Calculated properties

In2O3 in the amorphous phase, O atom (bonded to 4 In; 3.11 Å from the defect) at an O vacancy (charge 0; the missing O was bonded to 3 In; nearest metals In at 1.9 Å, In at 2.4 Å, In at 3.1 Å, In at 3.7 Å and In at 3.8 Å) by r2SCAN (remark: such values missed their lab check; a learned potential made the glass; the structure isn't a minimum in HSE06; it may ionize in a larger cell; includes a lasting rearrangement of the glass) → C_Q(¹⁷O) 2.03 MHz, asymmetry η_Q of the quadrupole coupling tensor 0.76
the reaction CHCCHCO* → CCCHCO* + H* on Co(0001) by rev-vdW-DF2 (remark: this method missed its lab check) → activation energy from the adsorbed reactant 1.03 eV, apparent activation energy relative to the gas-phase reactant -2.90 eV